The reaction O-H* + HfCl4 → O-HfCl3* + HCl (first ligand exchange) on dried amorphous SiO2, with strained, exposed Si and 1.4 free OH per nm² (1.45 nm² cell) was studied in rev-vdW-DF2//r²SCAN+rVV10 (remark: not checked against measurements; one patch of a glass that a learned potential made), where its energy of adsorption before reaction, with negative values for bound states equals -1.00 eV, its reaction energy ΔE, separated reactants → separated products equals -0.29 eV, its reaction energy to the adsorbed product state, referenced to the separated reactants, before desorption equals -0.68 eV and its E_des (product) equals 0.39 eV. Within rev-vdW-DF2//r²SCAN+rVV10, the reaction Si2H6(g) → Si2H5* + H* (dissociative adsorption) at the two atoms of one dimer (bare Si and bare Si) on clean Si(001)-(2×1) under −3.0% biaxial strain (2.22 nm² cell) (remark: not checked against measurements) is found to have an energy of adsorption before reaction, with negative values for bound states of -0.60 eV and an E(product) − E(separated reactants) of -2.30 eV. The reaction SiH3CH3(g) + H* → SiH2CH3* + H2(g) (exchange with a surface group; the two bonds swap partners) at a surface Ge atom next to Ge on H-saturated Si(001)-(2×1) surface (2.36 nm² cell) was studied in r²SCAN+rVV10 (remark: not checked against measurements), where its energy change on reactant adsorption (adsorbed minus separated) equals -0.25 eV, its overall reaction energy ΔE (isolated reactants → isolated products) equals -0.33 eV, its ΔE_rxn from separated reactants to products still adsorbed on the surface equals -0.35 eV and its energy cost of releasing the product molecule from the surface into the gas phase equals 0.02 eV.